DFT results

1. centrosymmetric orthorhombic (Pbcn) HfO2 with Ce dopants on 6.25% of the metal sites, polar-phase (001) in-plane lattice, ε_∥ = -1%, this phase in its lowest-energy epitaxial orientation, single quasirandom Hf30Ce2O64 supercell: r²SCAN+rVV10 effective coordination number of cerium 5.8, mean interatomic distance from Ce to its bonded neighbors 2.233 Å, effective coordination number of hafnium 5.8, mean interatomic distance from Hf to its bonded neighbors 2.085 Å, effective coordination number of oxygen 2.9, mean interatomic distance from O to its bonded neighbors 2.090 Å